Compound, Symmetry, Method, Remark, Direct absorption edge (α = 1 μm⁻¹) [eV], Calculated onset–gap separation (E_onset − E_gap) [eV], Direct absorption edge (α = 10 μm⁻¹) [eV], 589 nm absorption coefficient due to k-conserving transitions [per μm], Limiting efficiency of a 0.5-micrometre-thick solar cell based on the direct absorption spectrum [%]
NaCuPO4, P212121, r²SCAN shifted to the HSE06 gap, -, 4.05, 0.00, 4.13, 0.00, 0.0
Ca1 Mo1 O6 Sr2, Pmmn, r²SCAN shifted to the HSE06 gap, -, 3.66, 0.27, 4.10, 0.00, 0.7
RbLiSO3·2H2O, Cm, r²SCAN shifted to the HSE06 gap, -, 6.67, 0.49, 6.74, 0.00, 0.0
bismuth zinc titanate (Bi2ZnTiO6), Amm2, r²SCAN shifted to the HSE06 gap + spin-orbit coupling, -, 3.87, 0.27, 4.38, 0.00, 0.1
BaUTiO6, P21/c, r²SCAN shifted to the HSE06 gap, -, 4.04, 0.16, 4.29, 0.00, 0.0
C13H10Cl5NO, P-1, r²SCAN+rVV10 shifted to the HSE06 gap, -, 4.47, 0.16, 4.62, 0.00, 0.0
NaCa2GaF8, Cmmm, r²SCAN shifted to the HSE06 gap, -, 8.73, 0.16, 9.43, 0.00, 0.0
MgCd2Cl6, C2/m, r²SCAN+rVV10 shifted to the HSE06 gap, -, 5.45, 0.25, 6.11, 0.00, 0.0
PbPuF6, R-3m, r²SCAN shifted to the HSE06 gap, -, 3.84, 0.05, 5.55, 0.00, 0.2
gallium antimonate (GaSbO4), P21/c, r²SCAN shifted to the HSE06 gap, -, 3.78, 0.68, 5.21, 0.00, 0.4
Ba3Mn2PtO9, R-3m, r²SCAN+U shifted to the HSE06 gap, -, 3.18, 0.06, 3.32, 0.00, 2.8
O6 P4 S4, I-4c2, r²SCAN+rVV10 shifted to the HSE06 gap, -, 5.29, 0.10, 5.64, 0.00, 0.0
SrCaLaBiO6, Pc, r²SCAN shifted to the HSE06 gap, -, 4.16, 0.23, 4.30, 0.00, 0.0
B1 Be2 F2 O3 Tl1, R32, r²SCAN shifted to the HSE06 gap, -, 6.48, 0.90, 6.72, 0.00, 0.0
Bi1 Nb1 O6 Ti1, P1, r²SCAN shifted to the HSE06 gap, -, 3.94, 0.21, 4.28, 0.00, 0.1
Al2 As1 H3 O7, C2/m, r²SCAN shifted to the HSE06 gap, -, 7.10, 0.74, 7.52, 0.00, 0.0
F8 K3 Np1, I4/mmm, r²SCAN shifted to the HSE06 gap, -, 5.31, 1.91, 5.75, 0.00, 0.1
Cs3Yb(SO4)3, Cc, r²SCAN shifted to the HSE06 gap, -, 4.45, 0.05, 4.71, 0.00, 0.0
Bi1 Na1 O3 Sr1, P21/m, r²SCAN shifted to the HSE06 gap, -, 3.47, 0.17, 4.10, 0.00, 1.3
Cu1 F6 Ni1 Sr1, C2, r²SCAN+U shifted to the HSE06 gap, -, 5.38, 0.81, 7.59, 0.00, 0.0
Ga2 Na3 O6 Rh1, C2/m, r²SCAN shifted to the HSE06 gap, -, 4.47, 0.21, 4.59, 0.00, 0.0
C32H30N2O8, P1, r²SCAN+rVV10 shifted to the HSE06 gap, -, 3.00, 0.01, 3.82, 0.00, 1.8
zircon-type dysprosium vanadate, -, r²SCAN shifted to the HSE06 gap, 4f levels left out, 4.84, 0.35, 5.24, 0.00, 0.0
K2CeCl6, C2/m, r²SCAN+rVV10 shifted to the HSE06 gap, -, 3.56, 0.20, 3.65, 0.00, 1.0
Pb2CrO4(TeO3), P21/c, r²SCAN shifted to the HSE06 gap, -, 3.32, 0.09, 3.66, 0.00, 2.1
ordered Rb2Sn0.5Si0.5S3, Cm, r²SCAN+rVV10 shifted to the HSE06 gap, -, 3.73, 0.27, 4.45, 0.00, 0.5
BaTa2O3(AsO4)2, R-3m, r²SCAN shifted to the HSE06 gap, -, 4.74, 0.32, 5.49, 0.00, 0.0
Ag1 F5 Hf1, Immm, r²SCAN shifted to the HSE06 gap, -, 5.67, 0.84, 6.37, 0.00, 0.0
scandium tantalate (ScTaO4), P21/c, r²SCAN shifted to the HSE06 gap, -, 4.76, 0.55, 5.39, 0.00, 0.0
Ho3GaO6, Cmc21, r²SCAN shifted to the HSE06 gap, 4f levels left out, 5.56, 0.23, 6.25, 0.00, 0.0
Ni1 O6 Si2 Sr1, C2/c, r²SCAN+U shifted to the HSE06 gap, -, 5.91, 0.13, 7.01, 0.00, 0.0
C4H20FO4P, I41/a, r²SCAN+rVV10 shifted to the HSE06 gap, -, 8.09, 0.11, 8.93, 0.00, 0.0